Calculated properties

| crystal | symmetry | theory | remark | formation energy [eV per atom] | experiment |
|---|---|---|---|---|---|
| anatase titanium dioxide | - | DFT-PBEsol | - | -3.16 | formation enthalpy -939.7 kJ/mol (anatase, 298 K) |
| ZrCu intermetallic | P4/nmm | DFT (LDA) | - | -0.15 | - |
| hafnium titanium carbide (Hf₂TiC₃) | P-3m1 | DFT-r2SCAN | - | -1.07 | - |
| Ir3RhAl4 | Im-3m | PET-OMAD-S (machine-learned potential) | - | -0.97 | - |
| WTa₃ intermetallic | P4/mmm | MACE-MPA-0 (machine-learned potential) | - | -0.05 | - |
| MgTiS3 | R-3 | DFT-PBEsol | - | -1.33 | - |
| indium gallium nitride (InGaN₂) | P-4m2 | revPBE | - | -0.13 | - |
| NbRu₂Ta intermetallic | Fm-3m | PET-OMAD-S (machine-learned potential) | - | -0.23 | - |
| B₂NP | Amm2 | DFT (LDA) | - | -0.46 | - |
| Sr2Bi | I4/mmm | r2SCAN+rVV10 | doubtful: it includes the strain energy of another functional's geometry | -0.93 | - |
| vanadium molybdenum boride (VMo₂B₆) | R-3m | PET-OMAD-S (machine-learned potential) | - | -0.48 | - |
| NiCuAl2 | P4/mmm | PET-OMat-S (machine-learned potential) | - | -0.44 | - |